Computed values

compound, case, method, result
wurtzite aluminum nitride, "C(N)-Y(Al) associate, charge 0, spin 1/2, about C3v symmetry, nucleus: Al with 4 N at 1.90 to 1.92 Å, 2.73 Å from the atom with the most spin", DD-PBE0 on HSE06 geometries, quadrupole coupling eQVzz/h of ²⁷Al 2.96 MHz; net spin on the atom (in its Voronoi cell) 0.006 electrons
alpha-aluminium oxide, "Ca(Al)-Mg(Al) associate, charge -1, spin 1/2, about C1 symmetry, nucleus: Al with 6 O at 1.85 to 1.98 Å, 2.8 Å from the atom with the most spin", HSE, quadrupole coupling eQVzz/h of ²⁷Al -2.08 MHz; field-gradient asymmetry η 0.85; net spin on the atom (in its Voronoi cell) -0.004 electrons; net s spin on the atom (in its PAW sphere) -0.001 electrons; net p spin on the atom (in its PAW sphere) -0.002 electrons; net d spin on the atom (in its PAW sphere) -0.001 electrons